Simulation summary

According to optB86b-vdW, Hf2AlC (space group No. 194) (using the Ta2AlC cell parameters) has a theoretical energy gap of 0.00 eV.
At the PBEsol level, WNiRu (space group No. 65) shows a theoretical energy gap of 0.00 eV.
According to HSE06, AgY3As2Te2 (space group No. 115) has a theoretical energy gap of 1.68 eV.
At the PBEsol level, RbInBiH (space group No. 156) (using the RbGaBiH cell parameters) shows a theoretical energy gap of 0.34 eV.